| Crystal | Symmetry | Case | Functional | Remark | Result |
|---|---|---|---|---|---|
| Sn5S6 | R-3m | - | rev-vdW-DF2 | - | heat of formation -0.5 eV per atom |
| Li2CaPbCl6 | No. 146 | -1.5% uniaxial deformation along [0001] | DFT (PBEsol) | - | strain energy Es 0.491 meV/atom; uniaxial stress σ (positive in tension) -0.363 GPa |
| CoNi5 | No. 189 | - | DFT (PBEsol) | - | near-Fermi-level density of states (DOS, window half-width ≈ 0.2 eV) 1.509 states/eV per atom; DOS spin polarization near EF -79.40 %; maximum atom-resolved spin moment 1.782 μB; MAE (positive for easy axis) -0.003 meV/atom; uniaxial magnetocrystalline anisotropy constant Ku (positive for easy axis) -0.049 MJ/m³; orbital part of the moment on the most strongly magnetic element 0.072 μB |
| MgVN2 | No. 194 | - | r2SCAN meta-GGA | - | heat of formation -1.2 eV per atom |
| AlSr2NbO6 | No. 139 | P4/mmm ordering, 100% unlike pairs | r2SCAN meta-GGA | - | energy measured from that of the P4/mmm ordering with an unlike-pair fraction of 33% -61.48 meV/atom |
| Cs2NaMnH6 | No. 164 | - | DFT (PBEsol) | without LO-TO splitting | maximum zone-center phonon frequency (no LO-TO splitting) 1565 1/cm |
| YMn2O6 | No. 162 | - | DFT (PBEsol) | - | V/N 11 Å^3/atom |
| Ag2Hg2TiS4 | No. 121 | - | HSE06 hybrid DFT | doubtful: it relaxed to a cell whose proportions differ from the given one's by over 8% | heat of formation -0.3 eV per atom |
| V5Ir | No. 65 | external pressure of 8 GPa | r2SCAN meta-GGA | - | spectral reflectance at 589 nm 62.90 %; optical constant n at 193 nm 1.070 |
| RbK7O4 | No. 44 | - | DFT-LDA | - | effective mass of electrons 0.32 m₀ |
| SrMoPO2 | No. 123 | external pressure of 4 GPa | revTPSS | - | near-Fermi-level density of states (DOS, window half-width ≈ 0.2 eV) 0.315 states/eV per atom |
| Sc2MnGeO6 | No. 146 | - | r2SCAN meta-GGA | - | volumetric mass density 4.701 g/cm³; mean nearest-neighbour distance 1.964 Å; lattice parameter a 5.231 Å; cell length c 14.02 Å; average distance from the Ge site to its 6 nearest neighbors 1.926 Å |